Simulation summary

Compound & Space group & Functional & Shortest Mo–Ru bond length [Å] & Shortest W–Rh bond length [Å] \\
\hline
WMoRuRh & Pmmm & DFT-r2SCAN & 2.73 & 2.73 \\